[LAK on r2SCAN geometries] amorphous InGaZnO4 of low density (5.24 g/cm³), Zn atom (bonded to 3 O; to 4 O without the defect; 3.34 Å from the defect) at an O vacancy holding one H (charge +1; as H on metal; the missing O was bonded to 1 In and 2 Zn; nearest metals In at 1.9 Å, Zn at 2.2 Å, Zn at 2.3 Å, Zn at 3.3 Å and In at 4.1 Å) (remark: such values missed their lab check; a learned potential made the glass; includes a lasting rearrangement of the glass): ⁶⁷Zn quadrupole coupling constant (C_Q) = 50.2 MHz
[rev-vdW-DF2] CCCCC_ads on iridium (111): shortest C-Ir distance (adsorbate C, surface Ir) = 1.99 angstrom, longest carbon-carbon bond length in the adsorbate = 1.35 angstrom
[r2SCAN+rVV10] HF on the hydroxylated (0001) face of alpha-phase Al2O3 bearing 15.3 bridging OH nm⁻², intact molecule, surface coverage 0.73 nm^-2: E_def,surf = 0.12 eV, distortion energy of the adsorbate, E_dist,ads = 0.24 eV, interaction energy (E_int) of the distorted fragments, adsorbate and surface = -1.31 eV, nonlocal vdW term of the adsorption energy = -0.08 eV, ΔZPE of adsorption = 0.07 eV, maximum harmonic frequency of the adsorbate = 2282 cm-1
[CCSD(T)//ωB97X-D3(BJ)] gas-phase electron-impact dissociative ionization e + SnBr3 → SnBr2⁺ + Br + 2e (remark: not checked against measurements): thermodynamic threshold (T = 0 K) = 10.89 eV
[DFT-r2SCAN] Σ59 (7-13)[11-2] symmetric tilt CSL boundary in Al (fcc) (remark: not checked against measurements): W_sep (work of separation) = 1.67 J/m^2
[rev-vdW-DF2//r2SCAN+rVV10] bare cubic TaN(100), removal of one surface atom as Ta(g), 0.77 nm² cell (remark: not checked against measurements; an upper bound): E_removal (easiest site found, any ligands from the surface) = 9.18 eV
[r2SCAN+rVV10] an adatom of Au on free-standing monolayer SnS (puckered): equilibrium charge state at midgap = 0.00 e
[DFT-r2SCAN] NiSi (nickel monosilicide) in #62, interstitial He (He(i)) diffusion, pathway passes through substitutional He on the Si site, with the Si atom kicked out (remark: not checked against measurements): diffusion barrier along [010] without ZPE correction = 0.85 eV, Em along [010] (with ZPE) = 0.80 eV
[rev-vdW-DF2] solid Ga2(C11H19N2)(OMe)(Me)4 (C11H19N2 has SMILES CC(C)(C)c1cc(C(C)(C)C)[n-]n1), molecular solid crystallizing in P21/c, primitive cell containing 4 formula units (remark: this method missed its lab check on differences between like compounds; this functional's sublimation energies depend on the pseudopotentials): sublimation energy excluding zero-point and thermal contributions = 127.4 kJ mol⁻¹, enthalpy of sublimation at 298 K, estimated as the static sublimation energy minus 2RT = 122.5 kJ mol⁻¹, negative of the intermolecular contribution to the lattice energy (−U_inter) = 132.3 kJ mol⁻¹, negative of the intramolecular strain energy in the crystal = -4.9 kJ mol⁻¹
[r2SCAN+rVV10] layered hexagonal polymorph of AlN (kept unbuckled) with scandium on 33.3% of all metal sites (those of one basal plane filled before the adjacent plane is started), Al32Sc16N48 supercell, zero stress: cell parameter a = 3.465 angstrom, c-axis length = 4.217 angstrom
[PBE0-D3(BJ)//ωB97X-D3(BJ)] gas-phase dissociative ionization e⁻ + SeCl(NHMe) → Se(NHMe)⁺ + Cl + 2 e⁻ (remark: not checked against measurements): thermodynamic threshold (T = 0 K) = 10.76 eV
[DLPNO-CCSD(T)/CBS//B3LYP-D4 plus ωB97M-V/SMD solvation] aqueous reaction H3PO4 + [Al(OH)3(NH2)]⁻ → NH3 + [P(O)(OH)2(OAl(OH)3)]⁻, 1 M undissociated species in pure water, implicit solvent only (remark: checked against only a few measurements): Gibbs free energy of reaction at 25 °C = -131.7 kJ mol⁻¹
[rev-vdW-DF2] Rh(CH3C(O)CHC(CH2)O)(C2H4)2 adsorbed on Rh(111) precovered with 15.9 Si per nm², surface cell area 1.57 nm² (remark: this method missed its lab check on clean surfaces): energy of formation from Rh(s), CH4(g), H2O(g) and H2(g) = 8.19 eV
[HSE06-D3(BJ)//r2SCAN+rVV10] dried a-SiO2 with strained, exposed Si sites and 1.4 free OH/nm², reaction [C6H5N]H* + HfCl4 → [C6H5N]HfCl3* + HCl at a full inhibitor layer of aniline (bound by aniline → C6H6N* + H*; 1.4 per nm²), less one molecule per cell,, 1.45 nm² supercell (remark: not checked against measurements; an unconfirmed saddle; one patch of a glass that a learned potential made; the slab has a lower form): apparent activation energy relative to the separated reactants = 0.33 eV, surface reaction barrier starting from the adsorbed state = 1.83 eV
[ωB97M(2)//PBE0-D3(BJ)] gas-phase reaction Mo(NH2)5 → Mo(NH2)4 + NH2 (remark: not checked against measurements): BDE at 298 K = 258.3 kJ mol⁻¹
[harmonic transition-state theory on RPBE//rev-vdW-DF2] ALD surface step TiI2* + H* → TiI* + HI* on the Al-terminated γ-TiAl(110) slab (remark: only an estimate, as no saddle converged): log₁₀(k_−1/s⁻¹), reverse step, per site with θ = 1 for each reacting adsorbate, T = 300 °C = 13.0
[PBEsol + Boltzmann transport with a constant relaxation time] LuTe3 in Cmcm, r2SCAN structure, axes a < c < b (remark: the same calculation in r2SCAN missed its lab check on Hall coefficients for a constant mean free path; without dispersion, so weakly bound layers or chains may lie too far apart; so anisotropic that a polycrystal's value can lie far from the mean; numerically unsure, as it hardly conducts in one direction): ordinary Hall coefficient R0 at 295 K in a weak field parallel to a (negative for electron-like carriers) = -0.649 ×10⁻¹⁰ m³/C, ordinary Hall effect (OHE) coefficient in a weak b-axis magnetic field at 295 K (negative for electrons) = 0.464 ×10⁻¹⁰ m³/C, ordinary Hall coefficient R0 in the low-field limit (T = 295 K, H ∥ c, negative for electrons) = -9.16 ×10⁻¹⁰ m³/C, orientation-averaged normal Hall coefficient at 295 K (low field, negative for n-type conduction) = -3.12 ×10⁻¹⁰ m³/C
[ωB97M-V//ωB97X-D3(BJ)] gaseous Si(nPr)Cl, name: chloro(propyl)silicon: adiabatic electron affinity (EA_a) = 0.82 eV
[DD-r2SCAN + one-dimensional multiphonon theory with HSE06 coupling] GaN (gallium nitride), V(N) center, spin magnetic moments of 0 and 1 μB in charge states +3 and +2, respectively (remark: one charge is never the lowest (negative U); other routes probably dominate; the repulsion is overstated; depends on where the coupling is taken; such values missed their lab check badly, and real capture can be far faster): direct non-radiative multiphonon capture cross-section for holes at room temperature, defect initially in charge state +2 = 2e-21 cm²
[r2SCAN molecular dynamics] bare W(110), one impact of a neutral 25 eV F atom, incident along the normal, on a line that passes 0.87 Å from W at the top and 0.84 Å from W 2.1 Å below the top, slab at 0 K, depths below the host's highest atom, negative above it (remark: one trajectory, not a mean): potential energy change at 21.4 fs = 0.58 eV, potential energy change at 26.1 fs = 2.91 eV, potential energy change at 34.9 fs = -3.42 eV, potential energy change at 39.1 fs = -2.01 eV, potential energy change at 43.3 fs = -0.61 eV, potential energy change at 52.1 fs = 2.11 eV
[PBEsol + defect scattering theory] Al2Y in Fd-3m, off-center Cl on Al's site (remark: not checked against measurements): Δρ0/c in the dilute limit = 38.8 μΩ cm per at.%
[HSE06 (relaxed in HSE06)] O2 molecule at an interstitial site in amorphous InGaZnO with an In:Ga:Zn ratio of 10:1:1, void-adjacent site where it sits as triplet O2 in charge state 0, neither O bonded to a metal, EF at the CBM, relative to O2 gas (remark: a learned potential made the glass; not checked against measurements, and a related check on crystals missed; without dispersion; one site in one model): defect formation energy E^f[X^q] for q = 0 = 0.99 eV, defect formation energy E^f[X^q] for q = -1 = 0.63 eV
[r2SCAN+rVV10] tetragonal P42/nmc phase of HfO2 with 12.5% Si on cation sites, the dopants filling neighbouring cation planes one after another, planes normal to the polar phase's c axis, Hf28Si4O64 supercell, zero stress (remark: this method missed its lab check; the tetragonal cell is distorted, and is tetragonal only on average): mean static dielectric constant at fixed strain = 27.5, smallest principal component of the clamped static dielectric tensor = 17.3, intermediate principal static κ at fixed strain = 32.3, largest eigenvalue of the static dielectric tensor at fixed strain = 32.8
[DFT-r2SCAN] Cu substituting for Si at the Σ5 (210)[001] symmetric tilt grain boundary in diamond-cubic Si, substituting on the most open Si site, charge 0, one solute atom per 0.99 nm² (remark: not checked against measurements): energy of the segregated solute minus that of the solute on a substitutional site in bulk Si = -0.32 eV